Calculated properties

According to HSE06 (relaxed in HSE06), H_i in a-In-Sn-Zn-O (In:Sn:Zn = 1:1:1) (remark: a learned potential made the glass; not checked against measurements; some of its traps are shallow in r2SCAN, and may ionise in a larger cell) has a standard deviation σ across sites of the energy of H bound as O–H beside two trapped electrons with respect to hydridic H, both at charge -1 of 0.71 eV.
At the HISS level, interstitial H in amorphous In-Ga-Mg oxide (In:Ga:Mg = 1:1:1) (remark: a learned potential made the glass; not checked against measurements; some of its traps are shallow in r2SCAN, and may ionise in a larger cell) shows a standard deviation σ across sites of the energy of H bound as O–H beside two trapped electrons with respect to hydridic H, both at charge -1 of 0.43 eV.
According to DD-PBE0, H_i defect in amorphous In-Y oxide, cation ratio In:Y = 5:1 (remark: a learned potential made the glass; not checked against measurements; some of its traps are shallow in r2SCAN, and may ionise in a larger cell) has a standard deviation σ across sites of the energy of H bound as O–H beside two trapped electrons with respect to hydridic H, both at charge -1 of 0.36 eV.